Q: What does HSE06 on r2SCAN geometries give for an In atom (bonded to 6 O; to 5 O without the defect; 3.95 Å from the defect) at interstitial H (charge -1; as H on metal; nearest metals Ga at 1.6 Å, Zn at 2.3 Å, Zn at 2.5 Å, In at 3.1 Å and Ga at 3.1 Å) in a-InGaZnO4 cooled at a rate of 270 × 10¹² K/s (remark: such values missed their lab check, which had only other elements; a learned potential made the glass; usually not the lowest form at this charge)?
A: The ¹¹⁵In nuclear quadrupole coupling constant (C_Q) is -226 MHz.